Computed values

HSE12 predicts that rhombohedral lanthanum ferrite (-2% [0001] uniaxial strain) has a maximum local spin moment of 4.232 μ_B. In experiments on unstrained LaFeO3 (Pnma), the ordered moment is 4.6 μB (for Fe).
HSE predicts that CrGeSTe in R-3m (remark: doubtful: it relaxed to a cell whose proportions differ from the given one's by over 8%) has a maximum local spin moment of 3.841 μ_B.
mBEEF gives MnPtO3 in R-3 a maximum local spin moment of 4.457 μ_B.
PBEsol+SOC predicts that VSnPtSe6 in Cm has a maximum local spin moment of 1.365 μ_B and a maximum magnitude of the site-projected orbital moment of 0.044 μ_B.
HSE predicts that nickel(II) oxide in R-3m has a maximum local spin moment of 1.700 μ_B. Experimentally, it has an ordered moment of 2 μB (rhombohedral, for Ni, neutron diffraction).
r2SCAN+rVV10 gives NiZrO3 in R-3 (under biaxial strain of +1.5% in the (10-10) plane) a maximum local spin moment of 1.688 μ_B, an elastic strain energy of 3.748 meV per atom and an average in-plane stress (σxx + σyy)/2 (tensile > 0) of 3.551 GPa.
r²SCAN predicts that HfFeIrAl in F-43m (at the lattice parameters of HfFeIrIn) (remark: doubtful: the run may have ended in a false, metastable or unconverged electronic or spin state) has a maximum local spin moment of 2.099 μ_B.
r2SCAN+SOC predicts that Ba2ScFeO6 in Fm-3m (remark: not the ground state) has a maximum local spin moment of 2.473 μ_B and a maximum magnitude of the site-projected orbital moment of 0.004 μ_B.
LAK predicts that LaLuFe2O6 in R32 has a maximum local spin moment of 4.193 μ_B.
HISS predicts that MnWO4 in P-1 (remark: not the ground state) has a maximum local spin moment of 4.428 μ_B. Experiment gives MnWO4 (P2/c) an ordered moment of 4.42 μB (for Mn).
PBEsol+SOC gives manganese telluride in Cmc21 a maximum local spin moment of 4.024 μ_B and a maximum magnitude of the site-projected orbital moment of 0.036 μ_B. In experiments on MnTe (NiAs type, P63/mmc), the ordered moment is 5 μB (for Mn).
HSE gives Ba2V3O9 in P21 (+2.25% [001] uniaxial strain) a maximum local spin moment of 0.782 μ_B, an elastic strain energy of 2.335 meV per atom and a uniaxial stress (tension positive) of 2.266 GPa.